Computed values

Compound & System & Theory & Remark & Result \\
\hline
the Al-rich antiphase boundary on (1 1 1) with displacement vector 1/2[1 -1 1] in CsCl-type ScAl & - & r2SCAN + Landauer transport & this method missed its lab check on pure metals' clean boundaries & RA product 4.66 fΩ m²; mean electron reflectivity 63.9 %; Landauer G/A 0.1371 ×10¹⁵ S/m² \\
the MnP-type NiSi(010) / 3.5 C atoms per nm² / MnP-type NiSi(010) junction & listed from the bottom up, close-packed rows parallel & LAK + Landauer transport & the same calculation in r2SCAN missed its lab check on sharp joins of pure metals; an idealized interface & RA product 1.11 fΩ m²; mean electron reflectivity 38.0 %; Landauer G/A 0.3433 ×10¹⁵ S/m² \\
the CsCl-type NiAl(110) / 3.4 O atoms per nm² / CsCl-type NiAl(110) junction & listed from the bottom up, close-packed rows parallel & r2SCAN + Landauer transport & this method missed its lab check on sharp joins of pure metals; an idealized interface & RA product 0.906 fΩ m²; mean electron reflectivity 48.2 %; Landauer G/A 0.5318 ×10¹⁵ S/m² \\
the hcp Ru(0001) / 4 atomic planes of bcc Ta(110) / hcp Ru(0001) junction & listed from the bottom up, matched at 11:9:11 surface cells, strained by up to 0.1%, each crystal's close-packed rows turned from the last one's by 5° then 5° & PBEsol + Landauer transport & the same calculation in r2SCAN missed its lab check on sharp joins of pure metals; an idealized interface & RA product 1.31 fΩ m²; mean electron reflectivity 68.7 %; Landauer G/A 0.5256 ×10¹⁵ S/m² \\
FeB-type TiSi 56° (5 -1 2)/(2 -1 -1) asymmetric GB & - & LAK + Landauer transport & the same calculation in r2SCAN missed its lab check on pure metals' clean boundaries; a lower structure may exist & RA product 6.19 fΩ m²; mean electron reflectivity 59.5 %; Landauer G/A 0.09612 ×10¹⁵ S/m² \\
the asymmetric 12.7° tilt grain boundary about [110], (-6 6 7)/(-7 7 5) in fcc Cu & - & PBEsol + Landauer transport & the same calculation in r2SCAN missed its lab check; a lower structure may exist; may depend on the cell's size; may not be converged & RA product 0.136 fΩ m²; R̄ (incident from (-6 6 7) grain) 12.9 %; R̄ (incident from (-7 7 5) grain) 13.4 %; Landauer G/A 0.9684 ×10¹⁵ S/m² \\
hcp Ru(0001) / Hf-terminated CuAl2-type Hf2Si(110) junction & bottom layer named first, 4:1 surface-cell coincidence, residual strain ≤ 2.3%, close-packed rows at 27° to those of the preceding crystal & PBEsol + Landauer transport & the same calculation in r2SCAN missed its lab check on sharp joins of pure metals; an idealized interface & RA product 4.93 fΩ m²; average probability that an electron coming from the lower Ru is reflected 91.4 %; R̄ (incident from the upper Hf$_{2}$Si) 51.7 %; Landauer G/A 0.1453 ×10¹⁵ S/m² \\
Σ3 [1-10] (110)/(114) asymmetric tilt boundary in fcc gold & - & PBEsol + Landauer transport & the same calculation in r2SCAN missed its lab check & RA product 0.151 fΩ m²; R̄ (incident from (110) grain) 13.0 %; R̄ (incident from (114) grain) 10.7 %; Landauer G/A 0.7843 ×10¹⁵ S/m² \\
L12 Al3Sc(111) / MnP-type NiSi(010) junction & listed from the bottom up, strained by up to 1.9%, each crystal's close-packed rows turned from the last one's by 14° & r2SCAN + Landauer transport & this method missed its lab check on sharp joins of pure metals; an idealized interface & RA product 1.78 fΩ m²; mean electron reflection probability 1 − ⟨T⟩, incident from the bottom Al$_{3}$Sc lead 49.4 %; R̄ (incident from the upper NiSi) 49.8 %; Landauer G/A 0.2790 ×10¹⁵ S/m² \\
metal-to-metal interface of bcc W(001) with an interfacial N dose of 8.3 × 10¹⁴ at/cm² & bottom-up layer sequence, 0° between close-packed rows & r2SCAN + Landauer transport & this method missed its lab check on sharp joins of pure metals; an idealized interface; it has moments that may be an artifact & RA product 1.23 fΩ m²; mean electron reflectivity 52.2 %; Landauer G/A 0.4234 ×10¹⁵ S/m² \\
fcc Al(111)/O (14.5 atoms/nm²)/fcc Al(111) interface & from the lower lead upward, close-packed rows aligned, the leads mutually twinned & LAK + Landauer transport & the same calculation in r2SCAN missed its lab check on sharp joins of pure metals; an idealized interface & RA product 9.65 fΩ m²; mean electron reflectivity 93.0 %; Landauer G/A 0.09635 ×10¹⁵ S/m² \\
bcc-Mo(110)/hcp-Ru(0001)/bcc-Mo(110) trilayer with 4 atomic layers of Ru & stack listed bottom to top, 14:15:14 surface unit cells, maximum strain 1.8%, twist between close-packed rows of successive crystals 11° then 11° & PBEsol + Landauer transport & the same calculation in r2SCAN missed its lab check on sharp joins of pure metals; an idealized interface & RA product 1.31 fΩ m²; mean electron reflectivity 61.4 %; Landauer G/A 0.4683 ×10¹⁵ S/m² \\
the bcc V(110) / fcc Rh(111) junction & listed from the bottom up, strained by up to 2.5%, close-packed rows parallel & r2SCAN + Landauer transport & this method missed its lab check; an idealized interface; may not be converged; its magnetic state is unsure & RA product 1.37 fΩ m²; average probability that an electron coming from the lower V is reflected 64.5 %; mean probability of electron backscattering into the upper Rh for incidence from that side 76.7 %; Landauer G/A 0.5151 ×10¹⁵ S/m² \\
8 O atoms per nm² between two CsCl-type RhAl(110) crystals & bottom-up layer sequence, 0° between close-packed rows & PBEsol + Landauer transport & the same calculation in r2SCAN missed its lab check on sharp joins of pure metals; an idealized interface; a lower structure may exist & RA product 4.34 fΩ m²; mean electron reflectivity 64.6 %; Landauer G/A 0.1488 ×10¹⁵ S/m² \\
the Σ9 (771)/(-5-57)[1-10] asymmetric tilt grain boundary in fcc Ag & - & LAK + Landauer transport & the same calculation in r2SCAN missed its lab check; a lower structure may exist & RA product 0.198 fΩ m²; R̄ (incident from (771) grain) 16.7 %; R̄ (incident from (-5-57) grain) 13.2 %; Landauer G/A 0.7538 ×10¹⁵ S/m² \\
(11-22)[1-100] symmetric tilt grain boundary in AlB2-type TiB2 & - & PBEsol + Landauer transport & the same calculation in r2SCAN missed its lab check on pure metals' clean boundaries & RA product 4.34 fΩ m²; mean electron reflectivity 58.3 %; Landauer G/A 0.1342 ×10¹⁵ S/m² \\
Cu/TiN/Cu sandwich with fcc (111) metal and a 15-plane, N-terminated B1 TiN(111) interlayer & films in order from the bottom, supercell of 13/9/13 surface cells, strained ≤ 1% to match, close-packed rows of each film at 14° then 14° to those of the film below, no misorientation between the two leads & r2SCAN + Landauer transport & this method missed its lab check on sharp joins of pure metals; an idealized interface & RA product 2.87 fΩ m²; mean electron reflectivity 76.2 %; Landauer G/A 0.2655 ×10¹⁵ S/m² \\
Mo/Ta$_{3}$SiN$_{2}$/Mo sandwich with bcc (110) leads and ~10 Å of melt-quenched Ta$_{3}$SiN$_{2}$ & ground state among 3 small samples only, first-named layer at the bottom, close-packed rows parallel across the stack & PBEsol + Landauer transport & the same calculation in r2SCAN missed its lab check on sharp joins of pure metals; a learned potential made the glass & RA product 3.54 fΩ m²; mean electron reflectivity 80.9 %; Landauer G/A 0.2288 ×10¹⁵ S/m² \\
the Σ5 (210)[001] symmetric tilt grain boundary in θ-CuAl2 & - & PBEsol + Landauer transport & the same calculation in r2SCAN missed its lab check on pure metals' clean boundaries; may include another fault beside the boundary & RA product 0.559 fΩ m²; mean electron reflectivity 34.5 %; Landauer G/A 0.6175 ×10¹⁵ S/m² \\
metal-to-metal interface of bcc Mo(110) with an interfacial S dose of 3.6 × 10¹⁴ at/cm² & bottom-up layer sequence, 0° between close-packed rows & PBEsol + Landauer transport & the same calculation in r2SCAN missed its lab check on sharp joins of pure metals; an idealized interface & RA product 0.619 fΩ m²; mean electron reflectivity 42.5 %; Landauer G/A 0.6868 ×10¹⁵ S/m² \\
the (31-44) twin boundary in hcp Re & - & r2SCAN + Landauer transport & this method missed its lab check & RA product 1.30 fΩ m²; mean electron reflectivity 61.3 %; Landauer G/A 0.4727 ×10¹⁵ S/m² \\
the fcc Ir(111) / 4 atomic planes of CsCl-type NiAl(110) / fcc Ir(111) junction & listed from the bottom up, matched at 13:7:13 surface cells, strained by up to 1.8%, close-packed rows parallel, the two leads twinned & LAK + Landauer transport & the same calculation in r2SCAN missed its lab check on sharp joins of pure metals; an idealized interface & RA product 1.33 fΩ m²; mean electron reflectivity 71.3 %; Landauer G/A 0.5372 ×10¹⁵ S/m² \\
fcc Cu(111) / 4 atomic planes of CsCl-type NiAl(110) / fcc Cu(111) junction & films in order from the bottom, supercell of 16/8/16 surface cells, strained ≤ 3.3% to match, close-packed rows of each film at 10° then 10° to those of the film below, no misorientation between the two leads & r2SCAN + Landauer transport & this method missed its lab check on sharp joins of pure metals; an idealized interface & RA product 0.494 fΩ m²; mean electron reflectivity 35.5 %; Landauer G/A 0.7182 ×10¹⁵ S/m² \\
Ti/Cu interphase boundary with (0001)_hcp and (111)_fcc contact planes & bottom layer named first, 3:4 surface-cell coincidence, residual strain ≤ 0.3%, close-packed rows at 30° to those of the preceding crystal & PBEsol + Landauer transport & the same calculation in r2SCAN missed its lab check; an idealized interface; may not be converged & RA product 4.22 fΩ m²; average probability that an electron coming from the lower Ti is reflected 74.4 %; mean probability of electron backscattering into the upper Cu for incidence from that side 83.2 %; Landauer G/A 0.1869 ×10¹⁵ S/m² \\